| crystal | symmetry | system | functional | result |
|---|---|---|---|---|
| tetragonal Cs2GeI4 | I4/mmm, tetragonal | - | r2SCAN+SOC | hole mass (harmonic mean over directions) 0.141 m_e |
| orthorhombic pentatantalum trisilicide | Fmmm, orthorhombic | manganese incorporated on the silicon sublattice (10-fold site), on 1 of 12 sublattice sites | HSE03 | density of states within about 0.4 eV of the Fermi level 0.274 states/eV per atom; spin polarisation near the Fermi level -7.09 %; net spin moment of the cell 4.087 μB; largest spin moment on one atom 3.959 μB |